{"formula": "diamond (carbon)", "case": "Ge at a substitutional site neighboring a monovacancy, in its lowest form at each charge", "xc": "DFT-HSE06", "minimum eigenvalue of the elastic dipole tensor P(q = -2), electron chemical potential at the VBM (positive for a defect that expands the host) [eV]": -16.4, "intermediate principal value of the elastic dipole tensor (positive = expansive) for charge state -2, Fermi level at the VBM [eV]": 33.4, "highest principal component of the elastic dipole tensor, P_max (charge state -2, Fermi level at the valence band maximum, positive for expansion of the host) [eV]": 33.4}
{"formula": "sphalerite (zinc monosulfide)", "case": "O dopant on a S site neighboring a missing S atom, in the lowest form on its migration path", "xc": "DFT-PBEsol", "remark": "a rival form or path lies close; not checked against measurements", "minimum principal component of the elastic dipole tensor for q = 0 (positive = expansive) [eV]": -21.2, "second-largest principal component of the elastic dipole tensor for charge state 0 (positive if the defect expands the lattice) [eV]": -21.0, "maximum eigenvalue of the elastic dipole tensor P_ij for q = 0 (positive = expansive) [eV]": -12.8}
{"formula": "low quartz (silicon(IV) oxide)", "case": "O interstitial neighboring an O interstitial, in its lowest form at each charge", "xc": "DFT-HSE06", "remark": "the supercell may bias an open shell's anisotropy; not checked against measurements", "minimum eigenvalue of the elastic dipole tensor P(q = -1), electron chemical potential at the VBM (positive for a defect that expands the host) [eV]": 5.3, "intermediate principal value of the elastic dipole tensor (positive = expansive) for charge state -1, Fermi level at the VBM [eV]": 7.2, "highest principal component of the elastic dipole tensor, P_max (charge state -1, Fermi level at the valence band maximum, positive for expansion of the host) [eV]": 12.3}
{"formula": "hafnium zirconate (HfZrO₄)", "sg": "Pc", "case": "Fe dopant on a Hf site, an ordered alloy, in its lowest form at each charge", "xc": "DFT-r2SCAN", "remark": "the supercell may bias an open shell's anisotropy; not checked against measurements", "minimum eigenvalue of the elastic dipole tensor P(q = -1), electron chemical potential at the VBM (positive for a defect that expands the host) [eV]": -2.8, "intermediate principal value of the elastic dipole tensor (positive = expansive) for charge state -1, Fermi level at the VBM [eV]": -1.6, "highest principal component of the elastic dipole tensor, P_max (charge state -1, Fermi level at the valence band maximum, positive for expansion of the host) [eV]": 1.7}
{"formula": "hafnium(IV) oxide (HfO₂)", "sg": "Pca2₁", "case": "C dopant on an O site neighboring a C dopant on an O site, in its lowest form at each charge", "xc": "DFT-HSE06", "remark": "not checked against measurements", "minimum eigenvalue of the elastic dipole tensor P(q = +2), electron chemical potential at the VBM (positive for a defect that expands the host) [eV]": -0.6, "intermediate principal value of the elastic dipole tensor (positive = expansive) for charge state +2, Fermi level at the VBM [eV]": 11.9, "highest principal component of the elastic dipole tensor, P_max (charge state +2, Fermi level at the valence band maximum, positive for expansion of the host) [eV]": 25.5}
{"formula": "diamond cubic elemental silicon", "sg": "Fd3̄m", "case": "Al at a substitutional site neighboring an interstitial Li atom, in its lowest form at each charge", "xc": "DD-r2SCAN", "minimum principal component of the elastic dipole tensor for q = 0 (positive = expansive) [eV]": 6.0, "second-largest principal component of the elastic dipole tensor for charge state 0 (positive if the defect expands the lattice) [eV]": 6.0, "maximum eigenvalue of the elastic dipole tensor P_ij for q = 0 (positive = expansive) [eV]": 7.8}
{"formula": "argutite (germanium(IV) oxide)", "case": "As dopant on a Ge site neighboring an interstitial H atom, in its lowest form at each charge", "xc": "DD-r2SCAN", "remark": "not checked against measurements", "minimum principal component of the elastic dipole tensor for q = 0 (positive = expansive) [eV]": 17.7, "second-largest principal component of the elastic dipole tensor for charge state 0 (positive if the defect expands the lattice) [eV]": 21.6, "maximum eigenvalue of the elastic dipole tensor P_ij for q = 0 (positive = expansive) [eV]": 27.1}
{"formula": "wurtzite aluminium nitride", "case": "Mg dopant on an Al site neighboring a Si dopant on an Al site, in its lowest form at each charge", "xc": "DFT-r2SCAN", "remark": "not checked against measurements", "minimum principal component of the elastic dipole tensor for q = 0 (positive = expansive) [eV]": 0.5, "second-largest principal component of the elastic dipole tensor for charge state 0 (positive if the defect expands the lattice) [eV]": 1.1, "maximum eigenvalue of the elastic dipole tensor P_ij for q = 0 (positive = expansive) [eV]": 2.6}
{"formula": "rhombohedral perovskite lanthanum aluminium oxide", "case": "missing La atom, in its lowest form at each charge", "xc": "DFT-r2SCAN", "remark": "rough, as the host's stress is far from linear; not checked against measurements", "minimum eigenvalue of the elastic dipole tensor P(q = -3), electron chemical potential at the VBM (positive for a defect that expands the host) [eV]": -2.0, "intermediate principal value of the elastic dipole tensor (positive = expansive) for charge state -3, Fermi level at the VBM [eV]": -2.0, "highest principal component of the elastic dipole tensor, P_max (charge state -3, Fermi level at the valence band maximum, positive for expansion of the host) [eV]": 3.3}
{"formula": "corundum (aluminum(III) oxide)", "case": "Na dopant on an Al site, in its lowest form at each charge", "xc": "HSEsol", "remark": "the supercell may bias an open shell's anisotropy; not checked against measurements", "minimum principal component of the elastic dipole tensor for q = 0 (positive = expansive) [eV]": 12.2, "second-largest principal component of the elastic dipole tensor for charge state 0 (positive if the defect expands the lattice) [eV]": 16.4, "maximum eigenvalue of the elastic dipole tensor P_ij for q = 0 (positive = expansive) [eV]": 17.1}
{"formula": "4H-carborundum", "case": "F dopant on a C site neighboring a P dopant on a Si site, in its lowest form at each charge", "xc": "DD-r2SCAN", "remark": "not checked against measurements", "minimum eigenvalue of the elastic dipole tensor P(q = +2), electron chemical potential at the VBM (positive for a defect that expands the host) [eV]": -4.1, "intermediate principal value of the elastic dipole tensor (positive = expansive) for charge state +2, Fermi level at the VBM [eV]": 4.3, "highest principal component of the elastic dipole tensor, P_max (charge state +2, Fermi level at the valence band maximum, positive for expansion of the host) [eV]": 16.9}
{"formula": "monoclinic gallium sesquioxide", "case": "C dopant on an O site, in its lowest form at each charge", "xc": "DD-r2SCAN", "remark": "the supercell may bias an open shell's anisotropy; not checked against measurements", "minimum eigenvalue of the elastic dipole tensor P(q = -1), electron chemical potential at the VBM (positive for a defect that expands the host) [eV]": 3.0, "intermediate principal value of the elastic dipole tensor (positive = expansive) for charge state -1, Fermi level at the VBM [eV]": 7.2, "highest principal component of the elastic dipole tensor, P_max (charge state -1, Fermi level at the valence band maximum, positive for expansion of the host) [eV]": 11.5}
{"formula": "bixbyite diindium trioxide", "sg": "Ia3̄", "case": "missing In atom, in its lowest form at each charge", "xc": "DFT-r2SCAN", "remark": "the supercell may bias an open shell's anisotropy; not checked against measurements", "minimum principal component of the elastic dipole tensor for q = 0 (positive = expansive) [eV]": -3.4, "second-largest principal component of the elastic dipole tensor for charge state 0 (positive if the defect expands the lattice) [eV]": 3.8, "maximum eigenvalue of the elastic dipole tensor P_ij for q = 0 (positive = expansive) [eV]": 6.0}
{"formula": "cubic indium monophosphide", "sg": "F4̄3m", "case": "missing P atom neighboring an interstitial H atom, in its lowest form at each charge", "xc": "DFT-HSE06", "minimum principal component of the elastic dipole tensor for q = 0 (positive = expansive) [eV]": -10.8, "second-largest principal component of the elastic dipole tensor for charge state 0 (positive if the defect expands the lattice) [eV]": -8.2, "maximum eigenvalue of the elastic dipole tensor P_ij for q = 0 (positive = expansive) [eV]": 0.3}
{"formula": "β-trisilicon tetranitride", "case": "O dopant on a N site neighboring an interstitial O atom, in its lowest form at each charge", "xc": "DD-r2SCAN", "remark": "the supercell may bias an open shell's anisotropy; not checked against measurements", "minimum principal component of the elastic dipole tensor for q = 0 (positive = expansive) [eV]": -0.9, "second-largest principal component of the elastic dipole tensor for charge state 0 (positive if the defect expands the lattice) [eV]": 6.2, "maximum eigenvalue of the elastic dipole tensor P_ij for q = 0 (positive = expansive) [eV]": 8.6}
{"formula": "anatase (titanium(IV) oxide)", "case": "Cu dopant on a Ti site, in its lowest form at each charge", "xc": "DFT-r2SCAN", "remark": "the supercell may bias an open shell's anisotropy; not checked against measurements", "minimum eigenvalue of the elastic dipole tensor P(q = -1), electron chemical potential at the VBM (positive for a defect that expands the host) [eV]": -2.5, "intermediate principal value of the elastic dipole tensor (positive = expansive) for charge state -1, Fermi level at the VBM [eV]": 1.2, "highest principal component of the elastic dipole tensor, P_max (charge state -1, Fermi level at the valence band maximum, positive for expansion of the host) [eV]": 1.2}
{"formula": "hcp elemental ruthenium", "sg": "P6₃/mmc", "case": "Pt at a substitutional site neighboring a monovacancy, in the lowest form on its migration path", "xc": "DFT-PBEsol", "remark": "a rival form or path lies close; this method missed its lab check", "algebraically smallest eigenvalue of P_ij, the elastic dipole tensor (positive if the crystal expands) [eV]": -6.2, "intermediate eigenvalue of the elastic dipole tensor (positive for lattice expansion) [eV]": -5.8, "maximum eigenvalue of the elastic dipole tensor P_ij (positive = expansive) [eV]": -4.9}
{"formula": "alpha-gallium mononitride", "case": "interstitial Na atom, in the lowest form on its migration path", "xc": "DFT-HSE06", "remark": "not checked against measurements", "minimum eigenvalue of the elastic dipole tensor P(q = +1), electron chemical potential at the VBM (positive for a defect that expands the host) [eV]": 8.4, "intermediate principal value of the elastic dipole tensor (positive = expansive) for charge state +1, Fermi level at the VBM [eV]": 15.3, "highest principal component of the elastic dipole tensor, P_max (charge state +1, Fermi level at the valence band maximum, positive for expansion of the host) [eV]": 15.3}
{"formula": "α-Ti", "sg": "P63/mmc", "case": "Ga on Ti's site next to a vacancy of Ti, in the lowest form on its migration path", "xc": "RPBE", "remark": "a rival form or path lies close; the same calculation in PBEsol missed its lab check", "algebraically smallest eigenvalue of P_ij, the elastic dipole tensor (positive if the crystal expands) [eV]": -8.2, "intermediate eigenvalue of the elastic dipole tensor (positive for lattice expansion) [eV]": -5.9, "maximum eigenvalue of the elastic dipole tensor P_ij (positive = expansive) [eV]": -5.0}
{"formula": "hexagonal La2O3", "sg": "P-3m1", "case": "F on O's site next to a vacancy of La, in its lowest form at each charge", "xc": "DD-r2SCAN", "remark": "not checked against measurements", "minimum eigenvalue of the elastic dipole tensor P(q = -2), electron chemical potential at the VBM (positive for a defect that expands the host) [eV]": 4.1, "intermediate principal value of the elastic dipole tensor (positive = expansive) for charge state -2, Fermi level at the VBM [eV]": 7.0, "highest principal component of the elastic dipole tensor, P_max (charge state -2, Fermi level at the valence band maximum, positive for expansion of the host) [eV]": 8.0}
{"formula": "WC-type tantalum(III) nitride", "case": "C dopant on a N site", "xc": "RPBE", "remark": "not checked against measurements", "algebraically smallest eigenvalue of P_ij, the elastic dipole tensor (positive if the crystal expands) [eV]": 2.0, "intermediate eigenvalue of the elastic dipole tensor (positive for lattice expansion) [eV]": 3.5, "maximum eigenvalue of the elastic dipole tensor P_ij (positive = expansive) [eV]": 3.5}
{"formula": "indium gallium zinc oxide (InGaZnO₄)", "sg": "P2/m", "case": "Tc dopant on a Ga site, with its cations ordered, in its lowest form at each charge", "xc": "DFT-HSE06", "remark": "the supercell may bias an open shell's anisotropy; not checked against measurements", "minimum eigenvalue of the elastic dipole tensor P(q = +2), electron chemical potential at the VBM (positive for a defect that expands the host) [eV]": 4.2, "intermediate principal value of the elastic dipole tensor (positive = expansive) for charge state +2, Fermi level at the VBM [eV]": 7.6, "highest principal component of the elastic dipole tensor, P_max (charge state +2, Fermi level at the valence band maximum, positive for expansion of the host) [eV]": 14.9}
{"formula": "zincite (zinc monoxide)", "case": "interstitial Co atom, in the lowest form on its migration path", "xc": "DD-r2SCAN", "remark": "a rival form or path lies close; the supercell may bias an open shell's anisotropy; not checked against measurements", "minimum eigenvalue of the elastic dipole tensor P(q = +2), electron chemical potential at the VBM (positive for a defect that expands the host) [eV]": 8.6, "intermediate principal value of the elastic dipole tensor (positive = expansive) for charge state +2, Fermi level at the VBM [eV]": 14.4, "highest principal component of the elastic dipole tensor, P_max (charge state +2, Fermi level at the valence band maximum, positive for expansion of the host) [eV]": 14.4}
{"formula": "baddeleyite (zirconium(IV) oxide)", "case": "N dopant on an O site neighboring an interstitial H atom, in its lowest form at each charge", "xc": "DFT-HSE06", "remark": "the pair may not be bound; not checked against measurements", "minimum eigenvalue of the elastic dipole tensor P(q = -2), electron chemical potential at the VBM (positive for a defect that expands the host) [eV]": -2.5, "intermediate principal value of the elastic dipole tensor (positive = expansive) for charge state -2, Fermi level at the VBM [eV]": 5.3, "highest principal component of the elastic dipole tensor, P_max (charge state -2, Fermi level at the valence band maximum, positive for expansion of the host) [eV]": 13.6}